DFT results

When gaseous HfH(NMe2) (name: (dimethylamido)hydridohafnium) is calculated with B2GP-PLYP-D3(BJ)//ωB97X-D3(BJ) (remark: not checked against measurements; the spin-orbit correction may lower a closed shell slightly too much; spin-contaminated), the vertical electron affinity is -0.01 eV and the adiabatic EA is 0.07 eV. When the etch step (*O)SiF3 + HCl(g) → *OH + SiClF3(g) (HCl breaking the last Si-O back bond; once the site has reacted with 1 HF) on a-SiO2 with 4.1 F atoms/nm² (four-coordinate Si site, Si-F = 1.56/1.57/1.57 Å and Si-O = 1.61 Å in the initial state, 1.61 Å bond dissociates, 1.45 nm² periodic cell) is calculated with r2SCAN+rVV10 (remark: one patch of a glass that a learned potential made; one site of one small amorphous model; the surface is metastable, as it has a lower form), the μ⊥(TS) − μ⊥(initial surface) per cell, positive toward the vacuum is -0.13 e Å and the Δμ⊥ per cell (outward positive, post-step minus pre-step surface, any gas product gone) is -0.12 e Å. We ran HSE06 on r2SCAN geometries on an extra Mo atom in amorphous hydrogenated SiC (SiC:H) containing 42% H (charge 0 e, most stable site in each amorphous cell, cell-averaged) (remark: not checked against measurements; the glass is a bond-switching model) and found that its formation energy with μ_Mo set to the energy of an isolated Mo atom is -2.70 eV. When an O vacancy near the interface of a-HfO2 on ML WSe2 (z = 4.2 Å into a-HfO2 (z = 0 at interface 2), bonding neighbors: 3 Hf) is calculated with r2SCAN+rVV10 (remark: one site in one model; one charge is only metastable; a nearby site is lower; a lower state of another sort isn't counted; not converged with the cell's size; a lower structure may be missing; the same calculation in HSE06 missed its lab check), the +2/0 transition energy above the valence-band top of single-layer WSe2 is 1.45 eV. When HBr-covered MgO(100) (0.7 HBr/nm², initially bare) (A = 1.41 nm² per surface cell) is calculated with RPBE//r2SCAN+rVV10, the change in vacuum level on surface modification, aligned to the potential in the slab interior is 0.98 eV. When the band of the C-H stretch of CH2 bonded to C and N (the lower in wavenumber of 2 such; 4 modes per cell) at the reacting site after the step N-H* + Hf(NEtMe)4 → N-Hf(NEtMe)3* + HNEtMe on β-Si3N4(0001) functionalized with NH2 at 6.0/nm² and NH at 6.0/nm² (A_cell = 1.5 nm²) is calculated with rev-vdW-DF2 (remark: the product may have lower forms), the average length of the bonds undergoing the stretching vibration is 1.117 Å. When a Cl atom occupying a C lattice site in β-SiC (Δμi = 0 for all elements, relative to the elemental phases) is calculated with HSE06 (remark: not checked against measurements), the defect formation energy at mid-gap is 3.48 eV, the stable charge state q at midgap EF is 3 e, the formation energy E_f of the defect with charge +3 for a Fermi level at the top of the valence band is 0.14 eV, the formation energy E_f of the defect with charge +2 for a Fermi level at the top of the valence band is 1.53 eV and the formation energy E_f of the defect with charge +1 for a Fermi level at the top of the valence band is 3.26 eV. When the N_O defect in a-In-Ga-Zn-O with a cation ratio of In:Ga:Zn = 4:2:3 is calculated with HSE06 (remark: a learned potential made the glass; not checked against measurements, and a related check on crystals missed), the site-to-site variation (standard deviation) of the +1/-1 defect level is 0.18 eV and the width (standard deviation) of the distribution over sites of VBM-referenced (+1/-1) transition levels is 0.19 eV. When solid Zn(Et)2 (molecular crystal in the I41md structure, primitive cell of 2 formula units) is calculated with rev-vdW-DF2, the density is 1.591 g/cm³, the lattice constant a is 9.895 Å, the lattice constant c is 5.266 Å and the lowest optical phonon frequency at Γ is 39 cm^-1. We ran ωB97X-D3(BJ) on the transition state of the gas-phase abstraction Ni(tmeda)Cl2 + CH3 → Ni(tmeda)Cl + CH3Cl (doublet path; tmeda: tetramethylethylenediamine) (remark: spin-contaminated) and found that its bond-breaking Ni···Cl distance is 2.25 Å, its Ni-Cl Mayer bond order (breaking bond) is 0.54, its distance between the C and Cl atoms of the bond being made is 2.07 Å and its Mayer's bond order for the nascent carbon-chlorine bond is 0.58. We ran PBEsol + harmonic transition-state theory on rescaled r2SCAN geometries and vibrations on a single O atom inserted into amorphous Ta2N (mean across supercells, quantum tunneling not included) (remark: not checked against measurements; the glass itself settled at a site, which makes this unsure; a most stable site has a host atom moved to another place, and a lower one may have been missed; for H in metallic glasses such barriers are mostly above the measured ones; a learned potential made the glass; may be off by several orders of magnitude) and found that its log10 diffusivity (m²/s, 25 °C) is -39.6, its log10 diffusivity (m²/s, 100 °C) is -33.0 and its log10 diffusivity (m²/s, 400 °C) is -21.3. When the reaction Ta(NtBu)(NMe2)3 → C10H26N4Ta* + H* (by C-H scission; Ta(NtBu)(NMe2)3 = (tert-butylimido)tris(dimethylamido)tantalum) at a full inhibitor layer of (dimethylamino)trimethylsilane (bound by SiMe3(NMe2) → SiC5H14N* + ½ H2; 1.9 per nm²) on Ru(0001) (clean surface) (10 Pa gas pressure, 1.57 nm² cell) is calculated with transition-state theory on optB88-vdW//r2SCAN+rVV10 (remark: not checked against measurements; an unconfirmed saddle; assumes that the H is carried off; the inhibitors move aside, over an unknown barrier; with estimated vibrations), the log10 of the site-normalised net rate (s⁻¹) at 150 °C, parallel reactions not considered is -11.3, the log10 of the site-normalised net rate (s⁻¹) at 250 °C, parallel reactions not considered is -10.5 and the log10 of the site-normalised net rate (s⁻¹) at 350 °C, parallel reactions not considered is -9.9. When an isolated pair of neutral Cl and Pb atoms (lowest electronic state found, relative to the separate atoms) is calculated with scalar-relativistic Hartree-Fock (remark: not checked against measurements), the E_int at R = 0.7 Å is 683.7 eV, the E_int at R = 0.8 Å is 416.2 eV and the E_int at R = 0.9 Å is 261.8 eV. We ran rev-vdW-DF2 on the reaction MoF5* + SiH3* → MoF4* + SiH3F* on Si-terminated hexagonal MoSi2(10-11) (remark: the surface itself rearranges; the barrier may be too low, as DFT didn't follow the whole path) and found that its TS Mo···F distance (bond cleavage) is 2.16 Å, its F-Si separation at the saddle point for the nascent bond is 1.84 Å, its magnitude of the imaginary frequency at the transition state in the rigid-slab approximation is 211 cm^-1, its q_Bader(ads) at the TS is -1.65 e and its ZPE correction to Ea,fwd is 0.03 eV. We ran r2SCAN on an O vacancy with added F near the interface of amorphous SiO2 on amorphous InGaZnO4 (model 2) (3.2 Å into the amorphous InGaZnO4 from interface 1) (remark: one site in one model; includes a wider rearrangement of the stack; not checked against measurements) and found that its energy required to remove the F atom to a free neutral atom at fixed defect charge +1 is 7.00 eV and its dissociation energy for release of a free F atom, EF = E_CBM of a-InGaZnO4 is 6.61 eV. When KHgAs (space group No. 194) (structure optimized with r2SCAN) is calculated with LAK + Boltzmann transport with a constant relaxation time (remark: the same calculation in r2SCAN missed its lab check on Hall coefficients for a constant mean free path; without dispersion, so weakly bound layers or chains may lie too far apart; its Fermi surface is small, so slight doping could change this greatly; it has a gap, or nearly one, in some functional, so may be no metal; the mean Hall coefficient's sign depends on the scattering that is assumed; may not be converged; so anisotropic that a polycrystal's value can lie far from the mean), the ordinary RH (B ∥ a, B → 0, 295 K) is -392 ×10⁻¹⁰ m³/C, the weak-field ordinary Hall constant at 295 K for a c-axis field (positive if hole-like) is -1350 ×10⁻¹⁰ m³/C and the low-field ordinary Hall constant at 295 K, averaged over field directions (positive if hole-like) is -712 ×10⁻¹⁰ m³/C. We ran CCSD(T)//ωB97X-D3(BJ) on the reaction IrO2(OH)2(g) + e⁻ → IrO2(OH)⁺(g) + OH(g) + 2e⁻ (remark: not checked against measurements; some of this molecule's thresholds have a large triples correction) and found that its thermodynamic energy threshold E_thr at 0 K is 11.81 eV. When V3Ga2N (space group No. 213) (structure optimized with r2SCAN) is calculated with HSE06 (remark: a lower, magnetic state may exist), the ⟨vF⟩ is 2.16 ×10⁵ m/s. When gaseous Se(NMe2)2 (name: bis(dimethylamido)selenium) is calculated with ωB97M-V//ωB97X-D3(BJ), the N 2p character of the orbital vacated on vertical ionization is 78 %, the H 1s character of the orbital vacated on vertical ionization is 18 % and the RMS radius of the orbital vacated by vertical ionization is 2.1 Å. We ran r2SCAN-D4//PBE0-D3(BJ) on the gas-phase reaction Al(CH3CH(CH2)CH3)2Cl → AlH(CH3CH(CH2)CH3)Cl + CH3C(CH2)CH3 (remark: the same calculation in ωB97M-V missed its lab check) and found that its reaction enthalpy at 298 K is 111.1 kJ/mol. When a parallel bilayer of H-WTe2 on H-MoTe2 sliding from AbA BcB to AbA CaC stacking (stacking notation starts at the bottom, capitals mark anions, common in-plane lattice imposed on the layers) is calculated with LDA (remark: not checked against measurements), the lattice constant a is 3.470 Å, the change in the vacuum-to-vacuum electric potential difference, top minus bottom is 136.2 mV, the switchable 2D polarization (half the absolute change in out-of-plane dipole moment per unit area) is 0.603 pC/m, the activation energy for sliding away from AbA CaC stacking is 27.31 meV per unit cell, the sliding barrier per unit area Eb/A from AbA CaC stacking is 2.620 meV/Å^2 and the sliding barrier (out of AbA BcB stacking) is 23.83 meV per unit cell. We ran HSE06 (relaxed in HSE06) on the N_O defect in a-In-Ga-Zn-O with a cation ratio of In:Ga:Zn = 3:1:1 (O site, d(O–Zn) = 1.91, 1.94 Å and d(O–In) = 2.10 Å in the pristine structure, EF = E_CBM, chemical potentials from ½N2 and ½O2) (remark: a learned potential made the glass; not checked against measurements, and a related check on crystals missed; one site in one model; may include the glass's own relaxation) and found that its formation energy in charge state 0 is 4.33 eV and its formation energy in charge state -1 is 4.24 eV. We ran RPBE on Au (space group No. 225) (under (001)[100] shear, all other stress components relaxed) (remark: not checked against measurements; so low a stress is rough, and there may be a later peak) and found that its engineering shear strain at peak shear stress is 6.1 %. We ran r2SCAN on a Zn atom (bonded to 4 O; 2.05 Å from the defect) at an O vacancy (charge +2; the missing O was bonded to 2 In, 1 Ga and 1 Zn; nearest metals Zn at 2.0 Å, Ga at 2.4 Å, In at 2.4 Å, In at 2.4 Å and Zn at 3.2 Å) in a-In–Ga–Zn–O with cation ratio In:Ga:Zn = 2:1:2 (remark: such values missed their lab check; a learned potential made the glass; includes a lasting rearrangement of the glass) and found that its ⁶⁷Zn quadrupole coupling constant (C_Q) is 30.4 MHz and its asymmetry parameter of the nuclear quadrupole interaction is 0.63.